DFT results

DFT-r2SCAN gives Bi$_3$O$_5$ [C2/m] a magnetic moment per atom of 0.00 μB/atom.